revPBE predicts that cubic lanthanum orthoferrite (Pm-3m) has a total magnetic moment per atom of 0.65 Bohr magnetons per atom. In the lab, LaFeO3 (orthorhombic perovskite, Pnma) shows a saturation moment per atom of 0.0088 μB (single crystal, in a saturating field, weak ferromagnetic moment of canted antiferromagnet).
r²SCAN predicts that FeLa2BiO6 (R-3) (+0.8% uniaxial strain along [1-100]) has a total magnetic moment per atom of 0.50 Bohr magnetons per atom.
PBE+U gives AgZnCoF6 (P-31c) a total magnetic moment per atom of 0.44 Bohr magnetons per atom.
vdW-DF-C09 gives NiPtCo2 (Cmmm) (-2.25% axial strain in the [001] direction) a total magnetic moment per atom of 1.08 Bohr magnetons per atom.
rSCAN gives BiCoTi (F-43m) (using the ZrCoBi cell parameters) a total magnetic moment per atom of 0.00 Bohr magnetons per atom.
GGA-PBE gives EuMg (Pm-3m) a total magnetic moment per atom of 3.58 Bohr magnetons per atom.
DFT-LDA predicts that Co3Ni3GeSi2 (Pm) has a total magnetic moment per atom of 0.14 Bohr magnetons per atom.
rev-vdW-DF2 gives Sn2FeMn5 (Amm2) (biaxially strained by -2.4% in the (010) plane) a total magnetic moment per atom of 1.23 Bohr magnetons per atom.
PBE+U predicts that Ni2La2SrO7 (I4/mmm) has a total magnetic moment per atom of 0.17 Bohr magnetons per atom.
GGA-PBE predicts that CrHg2Ge2 (Imm2) has a total magnetic moment per atom of 0.76 Bohr magnetons per atom.
DFT-LDA predicts that TiCo (Pm-3m) (+1.5% biaxial strain in the (001) plane) (remark: doubtful) has a total magnetic moment per atom of 0.00 Bohr magnetons per atom.
GGA-PBEsol gives Ni3CoFe2Mn2 (P4mm) (biaxially strained by +1.5% in the (001) plane) a total magnetic moment per atom of 1.10 Bohr magnetons per atom.